formula  symmetry  system  method  remark  result
hexagonal WNi3  P6_3/mmc, hexagonal  -  TM  doubtful: it includes the strain energy of another functional's geometry  heat of formation -0.02 eV atom⁻¹
rhombohedral Nb3V3IrAu  R3, rhombohedral  -  HSE06  -  density of states within about 0.4 eV of the Fermi energy 0.768 states/eV per atom; shear modulus (VRH average) 96.51 GPa; Young's modulus (Voigt–Reuss–Hill average) 253.2 GPa; maximum zone-centre vibrational frequency of the computational cell 290.2 1/cm; energy relative to the composition-weighted average of V6IrAu and Nb6IrAu in their Pm-3 forms 46.40 meV per atom; Poisson's ratio (Voigt–Reuss–Hill average) 0.312
CsRbAu2O2  Immm  -  optB88-vdW  -  shear modulus (VRH average) 13.58 GPa; Young's modulus (Voigt–Reuss–Hill average) 36.11 GPa; maximum zone-centre vibrational frequency of the computational cell 510.7 1/cm; Poisson's ratio (Voigt–Reuss–Hill average) 0.330; longitudinal acoustic velocity (polycrystalline average) 2.729 km/s; isotropic aggregate V_S 1.376 km/s
orthorhombic Sc3NiC4  Immm, orthorhombic  Sc-site Ti (Ti_Sc) (8-fold site), on 1 of 12 sublattice sites  r²SCAN  -  density of states within about 0.4 eV of the Fermi energy 0.294 states/eV per atom
orthorhombic Y6Rh5Ga  Immm, orthorhombic  (0 0 1) surface plane, film thickness 14.5 Å  N12  doubtful  density of states within about 0.2 eV of the Fermi energy 0.719 states/eV per atom
monoclinic FeCoNi3Pt3  C2/m, monoclinic  -  GAM  -  average volume per atom 13.3 Å3/atom
rhombohedral Nb3Mo3SnGe  R3, rhombohedral  neutral Ge-on-Mo antisite defect (Ge_Mo), 32-atom supercell, referenced to the pure elements  PBEsol  -  energy of formation 1.40 eV
Au3Ag2Sn3  P63/mcm  (11-20) surface, 8.2 Å film  r²SCAN  doubtful: the cells may differ in a second way, such as a distortion that only some of them made, so their differences needn't come from the stated change  electron work function 4.56 eV
monoclinic ordered W0.5Mo0.5SSe  C2/m, monoclinic  -  rev-vdW-DF2  -  harmonic mean of the directional hole effective masses 1.032 mₑ
trigonal ordered Mg0.5Zn0.5S0.625Se0.375  P3m1, trigonal  Zn-site Cu (Cu_Zn) (site 4 of 4), on 1 of 12 sublattice sites  r2SCAN+rVV10  doubtful: it includes the strain energy of another functional's geometry  substitution energy E_sub 1.82 eV
orthorhombic Lu2Pt  Pnma, orthorhombic  (0 1 0) surface plane, film thickness 9.2 Å  r²SCAN  -  electron work function 3.27 eV
trigonal MgIn6Sn2  P-3m1, trigonal  -  optB88-vdW  doubtful: it includes the strain energy of another functional's geometry  heat of formation 0.03 eV atom⁻¹
trigonal ordered Cd0.125Hg0.5Zn0.375S  P3m1, trigonal  neutral vacancy on the Hg sublattice (V_Hg) (site 3 of 4), 48-atom supercell, referenced to the pure elements  PBEsol  doubtful  energy of formation 2.26 eV
rhombohedral Rb3K2AgSb2  R-3m, rhombohedral  (10-10) surface plane, film thickness 8.7 Å  MS-B86bl  -  electron work function 2.18 eV
Ag2TeSe4  Pbam  As substituting for Se (2-fold site), 1 in 16  PBEsol  -  substitution energy E_sub -0.12 eV
orthorhombic ordered Cd0.2Hg0.8S0.8Se0.2  Imm2, orthorhombic  -  PBEsol  -  average volume per atom 26.0 Å3/atom
FePt5Zn4  P4/mmm  -  HISS  -  theoretical energy band gap 0.00 eV
ErCoSi2  Cmcm  -  r²SCAN  -  density of states within about 0.2 eV of the Fermi energy 0.519 states/eV per atom; spin polarisation in the vicinity of the Fermi level -16.55 %; max. atomic spin moment m_s 2.958 Bohr magnetons
tetragonal Ni7Ge2Si  I4/mmm, tetragonal  (1 0 0) surface plane, film thickness 7.2 Å  r²SCAN  -  theoretical energy band gap 0.00 eV
orthorhombic Sr2Zn7Al  C222, orthorhombic  Sr-site Na (Na_Sr), on 1 of 6 sublattice sites  HSE06  -  substitution energy E_sub 1.40 eV
monoclinic TiPt3Ag2  P2/m, monoclinic  -  rev-vdW-DF2  -  theoretical energy band gap 0.00 eV
double perovskite La2CoPtO6  -  (0 1 0) surface plane, film thickness 5.8 Å  HISS  -  electron affinity (EA) 4.26 eV
orthorhombic CsCNSe  Pnma, orthorhombic  (0 1 0) surface plane, film thickness 15.9 Å  HSE12  doubtful: it includes the strain energy of another functional's geometry  specific surface energy 0.07 J m-2
rhombohedral Mg2CrMn3S8  R-3m, rhombohedral  -  PBEsol  -  density of states within about 0.4 eV of the Fermi energy 0.598 states/eV per atom; spin polarisation in the vicinity of the Fermi level -67.63 %; max. atomic spin moment m_s 2.611 Bohr magnetons